DFT results

At the optB88-vdW//rev-vdW-DF2 level, Ru(cyclo[C(CHCH3)CHCHCHCH]) adsorbed on Ru(10-11) (remark: the same calculation in rev-vdW-DF2 missed its lab check) shows a formation energy E_f with respect to solid ruthenium and gaseous CH4 and H2 of 5.44 eV.
At the r2SCAN+rVV10//rev-vdW-DF2 level, ring-C6 adsorbed on Mo(110) (ring-C6: a ring of bare carbon atoms) (remark: the same calculation in rev-vdW-DF2 missed its lab check) shows a formation energy relative to CH4(g) and H2(g) of 8.56 eV.
At the rev-vdW-DF2 level, CFO adsorbed on Rh(211) (remark: this method missed its lab check) shows an E_f (vs. H2O(g), CH4(g), HF(g), H2(g)) of 1.31 eV.
According to HSE06 (relaxed in HSE06), F interstitial in low-density amorphous InGaZnO4 (4.75 g/cm³) (site of a twofold-coordinated fluoride anion at charge -1, F–Zn and F–In distances of 1.95 and 2.25 Å respectively, Fermi energy at the conduction band edge, with respect to ½F2) (remark: a learned potential made the glass; not checked against measurements; one site in one model) has an energy of formation for charge state -1 of -3.05 eV.